DFT results

r2SCAN on HSE06 geometries run on wurtzite GaN (space group P63mc), Os on Ga's site, charge 0, spin 1/2, about Cs symmetry, nucleus: Ga with 4 N at 1.93 to 1.95 Å, 3.13 Å from the atom with the most spin, mean of 2 alike (remark: the sign means little, as η is near 1) finished: e²qQ/h for ⁶⁹Ga = -6.15 MHz
DD-PBE0 on HSE06 geometries run on beta-gallium sesquioxide (space group C2/m), rhenium substitutional on gallium (Re_Ga), charge +1, spin 3/2, on the Ga site with 6 O at a mean 2.00 Å, about Cs symmetry, nucleus: Ga with 6 O at 1.91 to 2.14 Å, 3.15 Å from the atom with the most spin, mean of 2 alike finished: e²qQ/h for ⁶⁹Ga = 12.0 MHz, atomic spin population (Voronoi partitioning) = 0.007 electrons